Calculations on FeCo3Al4 [#123] with r²SCAN yield an enthalpy of formation of -0.46 eV per atom.